Q: What does r2SCAN ΔSCF on r2SCAN+rVV10 geometries give for a surface Ru atom (bonded to 6 Al and 4 Ru, and to Ti and I of the adsorbate; 0.1 Å above the adsorbate-free surface's top heavy atom; one of 2 alike) beside reacted TiI4 (split into I3Ti (on Al and Ru) and I (on Al and Ru)) on bare, unpassivated (110) RuAl (at a coverage of 1.00/nm²) (remark: its lab check passed, but had no case like this; other products may be lower)?
A: The core-level Ru 3d5/2 binding-energy shift (relative to the substrate's own line) is 0.46 eV, the initial-state part of the Ru 3d5/2 shift (relative to the substrate's own line) is 0.41 eV and the final-state (screening) part of the Ru 3d5/2 shift (relative to the substrate's own line) is 0.05 eV.